Calculated properties

formula	system	functional	remark	anharmonic wavenumber (Morse estimate) [cm-1]
OH-terminated α-cristobalite SiO₂(101) with 4.9 single Si-OH groups per nm²	band of the O-H stretch of weakly hydrogen-bonded OH bonded to Si (the higher in wavenumber of 2 such; 2 modes per cell) at the reacting site before the step O-SiMe3* + AlMe3 → O-AlMe2* + SiMe4 (earlier: SiMe3(NMe2) binds at O-H and loses NMe2 as HNMe2), 1.6 nm² cell	r²SCAN+rVV10	such values missed their lab check in r2SCAN+rVV10; rough for a hydrogen-bonded group	3556
a-InGaZnO₄ with 6.9 surface OH sites per nm²	band of the O-H stretch of hydrogen-bonded OH bonded to Ga (one mode per cell) at the reacting site after the step O-H* + Si(OEt)4 → O-Si(OEt)3* + EtOH, 1.2 nm² cell	r²SCAN+rVV10	such values missed their lab check in r2SCAN+rVV10; one small patch, and a learned potential made the glass; the product may have lower forms; rough for a hydrogen-bonded group	3424